Computed values

At the r2SCAN meta-GGA level, Al2Ga3In3Mg8Sr4N16 [#6] shows a net spin moment of 0.0 μB per atom.
According to r2SCAN+rVV10, Cd2MgGeTe2Se2 [#160] has a net spin moment of 0.0 μB per atom.
At the r2SCAN+U level, NbNiLaBaO6 [#11] shows a net spin moment of 0.0 μB per atom.
At the r2SCAN meta-GGA level, Th4Ga3Pd11La2O10 [#63] shows a net spin moment of 0.0 μB per atom.
According to r2SCAN meta-GGA, NbTi2MgLiC2O3 [#160] has a net spin moment of 0.0 μB per atom.
According to r2SCAN meta-GGA, Sr3FeVReO9 [P3m1] (remark: the magnetic order is undecided) has a net spin moment of 0.0 μB per atom.
At the r2SCAN meta-GGA level, Ta7Cu3O19 [#176] shows a net spin moment of 0.0 μB per atom.
According to r2SCAN meta-GGA, TaBe2BO6 [#72] has a net spin moment of 0.0 μB per atom.
At the r2SCAN meta-GGA level, Fe6Si2B [#189] shows a net spin moment of 1.5 μB per atom.
At the r2SCAN meta-GGA level, Th2YN [#194] (remark: the magnetic order is undecided) shows a net spin moment of 0.0 μB per atom.
According to r2SCAN meta-GGA, In7AlO12 [P42/nmc] has a net spin moment of 0.0 μB per atom.
According to HSE06 hybrid DFT, SnMgLa2O6 [#14] has a net spin moment of 0.0 μB per atom.